With Boltzmann transport at a constant relaxation time (r²SCAN's bands fitted to HSE06's, with spin-orbit coupling), we obtain for Y₂O₂(O₂) (space group P-3m1, No. 164) (temperature: 600, bands: hse06, doping: 21) a CRTA Seebeck coefficient α at a p-type doping level of 10²¹ cm⁻³ and 600 K of 259.9 μV/K, a hole conductivity effective mass at p = 10²¹ cm⁻³ and 600 K of 3.45 mₑ, a Fermi surface complexity factor at a hole concentration of 10²¹ cm⁻³ and 600 K of 3.5, a power factor S²σ at optimal hole doping at 600 K for a relaxation time of 10 fs of 55.1 μW/(cm K²), a p-type PF_max (best axis, 600 K, τ = 10 fs) of 115.0 μW/(cm K²) and a thermoelectric power factor (PF) anisotropy ratio, best/worst axis, with hole doping optimised for the best axis (T = 600 K) of 4.5. With a constant relaxation time in r²SCAN with spin-orbit coupling, we obtain for rutile SnO2 (space group P42/mnm) (temperature: 600, doping: 21) a CRTA Seebeck coefficient α at a p-type doping level of 10²¹ cm⁻³ and 600 K of 100.6 μV/K.